Task: estimate the HSE06 result for a vacancy of B next to interstitial H in BN in F-43m (charge 0, spin 1, about C3v symmetry).
Answer: spin population summed over all B atoms -0.03 electrons, spin population summed over all H atoms 0.03 electrons and spin population summed over all N atoms 2.00 electrons